We ran SevenNet-0 (machine-learned potential) on Gd4PdO7 (space group C2/m) and found that its frequency of the lowest Γ-point optical mode (negative values denote imaginary frequencies) is 41.03 cm⁻¹.
When trigonal Cd2Cr4CAs (space group No. 164) is calculated with r²SCAN (remark: not the ground state; doubtful), the frequency of the lowest Γ-point optical mode (negative values denote imaginary frequencies) is 57.88 cm⁻¹.
We ran GGA-PBEsol on rhombohedral YNaSSe (space group No. 160) and found that its frequency of the lowest Γ-point optical mode (negative values denote imaginary frequencies) is 124.2 cm⁻¹.
When orthorhombic ZnBeSeTe (space group No. 25) (-1% biaxial strain in the (010) plane) is calculated with GGA-PBEsol, the frequency of the lowest Γ-point optical mode (negative values denote imaginary frequencies) is 80.11 cm⁻¹, the ⟨ε∞⟩ is 7.617 and the long-wavelength refractive index n∞ averaged over polarisation directions is 2.760.
We ran PET-OMat-S (machine-learned potential) on tetragonal Cu4Pt5Mo (space group No. 123) and found that its frequency of the lowest Γ-point optical mode (negative values denote imaginary frequencies) is 39.76 cm⁻¹.
When tetragonal Al2RhRu2Ti (space group No. 99) is calculated with PET-OMat-S (machine-learned potential), the frequency of the lowest Γ-point optical mode (negative values denote imaginary frequencies) is 113.3 cm⁻¹.
When montroydite (HgO) (space group Pnma) (+1.5% uniaxial strain along [100]) is calculated with rev-vdW-DF2, the frequency of the lowest Γ-point optical mode (negative values denote imaginary frequencies) is 37.43 cm⁻¹.
We ran GGA-PBEsol on Zr2Ge (space group P4/nmm) and found that its frequency of the lowest Γ-point optical mode (negative values denote imaginary frequencies) is 107.6 cm⁻¹.
When rhombohedral TiMn2FeO6 (space group No. 146) is calculated with GGA-PBEsol, the frequency of the lowest Γ-point optical mode (negative values denote imaginary frequencies) is 168.0 cm⁻¹.
We ran MACE-MPA-0 (machine-learned potential) on rhombohedral ZnPdLa2O6 (space group No. 148) and found that its frequency of the lowest Γ-point optical mode (negative values denote imaginary frequencies) is 28.46 cm⁻¹.
We ran MACE-MPA-0 (machine-learned potential) on monoclinic AuPtSe2 (space group No. 10) and found that its frequency of the lowest Γ-point optical mode (negative values denote imaginary frequencies) is 29.58 cm⁻¹.
We ran GGA-PBEsol on orthorhombic Zn2BeSSe2 (space group No. 44) and found that its frequency of the lowest Γ-point optical mode (negative values denote imaginary frequencies) is 70.90 cm⁻¹, its ⟨ε∞⟩ is 6.574 and its long-wavelength refractive index n∞ averaged over polarisation directions is 2.564.
We ran PET-OMat-S (machine-learned potential) on Au2CuPbSe4 (space group I-42m) and found that its frequency of the lowest Γ-point optical mode (negative values denote imaginary frequencies) is 19.43 cm⁻¹.
We ran PET-OMat-S+D3(BJ) (machine-learned potential) on hexagonal Xe (space group No. 194) (at 1.5 GPa) and found that its frequency of the lowest Γ-point optical mode (negative values denote imaginary frequencies) is 25.73 cm⁻¹.
When tetragonal CClN (space group No. 107) (at 4 GPa) is calculated with rVV10, the frequency of the lowest Γ-point optical mode (negative values denote imaginary frequencies) is 197.2 cm⁻¹.
When C4H10F4GeS2 (space group P21/c) (at 6 GPa) is calculated with r2SCAN+D3(BJ), the frequency of the lowest Γ-point optical mode (negative values denote imaginary frequencies) is 22.75 cm⁻¹.
When orthorhombic Ru2YGeC (space group No. 63) is calculated with PET-OMat-S (machine-learned potential), the frequency of the lowest Γ-point optical mode (negative values denote imaginary frequencies) is 103.4 cm⁻¹.
When trigonal NaRbGeF6 (space group No. 149) is calculated with GGA-PBEsol, the frequency of the lowest Γ-point optical mode (negative values denote imaginary frequencies) is 47.52 cm⁻¹, the ⟨ε∞⟩ is 1.849, the long-wavelength refractive index n∞ averaged over polarisation directions is 1.360 and the linear birefringence (e-ray index minus o-ray index) is -0.005.
We ran MACE-MPA-0 (machine-learned potential) on hexagonal PbCsSb (space group No. 186) and found that its frequency of the lowest Γ-point optical mode (negative values denote imaginary frequencies) is 22.68 cm⁻¹.
When orthorhombic Si4Ge3Sn (space group No. 25) is calculated with SevenNet-l3i5 (machine-learned potential), the frequency of the lowest Γ-point optical mode (negative values denote imaginary frequencies) is 78.75 cm⁻¹.
When rhombohedral Sr4Se3 (space group No. 166) is calculated with PET-OMat-S (machine-learned potential), the frequency of the lowest Γ-point optical mode (negative values denote imaginary frequencies) is 38.78 cm⁻¹.
When rhombohedral MnBa3O4 (space group No. 167) is calculated with rigid-ion Morse (force field) (remark: doubtful: it relaxed to a cell whose proportions differ from the given one's by over 8%), the frequency of the lowest Γ-point optical mode (negative values denote imaginary frequencies) is -25.02 cm⁻¹.
We ran GAM on hexagonal Sc2TlRbTe4 (space group No. 187) and found that its frequency of the lowest Γ-point optical mode (negative values denote imaginary frequencies) is 26.84 cm⁻¹.
When rhombohedral Au2Cu2AgNi3 (space group No. 160) is calculated with MACE-MPA-0 (machine-learned potential), the frequency of the lowest Γ-point optical mode (negative values denote imaginary frequencies) is 55.75 cm⁻¹.
We ran LDA on cubic Ba2AsTaO6 (space group No. 225) and found that its frequency of the lowest Γ-point optical mode (negative values denote imaginary frequencies) is -124.1 cm⁻¹.
We ran rVV10 on C10H6N2O4 (space group P-1) (at 1.5 GPa) and found that its frequency of the lowest Γ-point optical mode (negative values denote imaginary frequencies) is 57.09 cm⁻¹.
When tetragonal Al2NiFe (space group No. 123) is calculated with GAM, the frequency of the lowest Γ-point optical mode (negative values denote imaginary frequencies) is 207.6 cm⁻¹.
We ran PET-OMat-S (machine-learned potential) on tetragonal Ga2CuIr4Mn (space group No. 123) (remark: not the ground state) and found that its frequency of the lowest Γ-point optical mode (negative values denote imaginary frequencies) is 62.55 cm⁻¹.
We ran PET-MAD-S 1.6 (machine-learned potential) on rhombohedral Zn2Zr5C3 (space group No. 166) and found that its frequency of the lowest Γ-point optical mode (negative values denote imaginary frequencies) is 41.18 cm⁻¹.
We ran WC on rock-salt InN (-0.8% biaxial strain in the (001) plane) and found that its frequency of the lowest Γ-point optical mode (negative values denote imaginary frequencies) is 253.3 cm⁻¹.
When orthorhombic Pd3PtNb2 (space group No. 25) is calculated with PET-OMAD-S (machine-learned potential), the frequency of the lowest Γ-point optical mode (negative values denote imaginary frequencies) is 73.92 cm⁻¹.
We ran LDA on rhombohedral Sn3In2Ag3 (space group No. 166) and found that its frequency of the lowest Γ-point optical mode (negative values denote imaginary frequencies) is -52.99 cm⁻¹.